Calculated properties

Calculations on CsCl-type AlRu (uniaxial [111] strain of -1%) with DFT-LDA yield a N(E) within ~0.2 eV of E$_F$ of 0.746 states/eV per atom, an average band velocity magnitude at E$_F$ of 5.840 10⁵ m/s, a strain energy per atom of 1.350 meV per atom and a stress along the uniaxial loading direction (positive for tension) of -3.619 GPa.
Calculations on rhombohedral Nb$_2$CGe (space group R$\bar{3}$m) (lattice parameters set to Nb$_2$CSi values) with GGA-PBE yield a N(E) within ~0.2 eV of E$_F$ of 0.606 states/eV per atom and an average band velocity magnitude at E$_F$ of 5.126 10⁵ m/s.
With revTPSS, we obtain for tetragonal PbSi$_4$Ge$_5$ (space group I$\bar{4}$m2) ((001) plane strained biaxially by +2%) a N(E) within ~0.2 eV of E$_F$ of 0.051 states/eV per atom.
With GGA-PBE, we obtain for rhombohedral RuCo (space group R$\bar{3}$m) (remark: not the ground state) a N(E) within ~0.2 eV of E$_F$ of 1.267 states/eV per atom, an average band velocity magnitude at E$_F$ of 4.341 10⁵ m/s, a spin polarization near E$_F$ of -19.73 % and a maximum atom-resolved spin moment of 1.100 μB.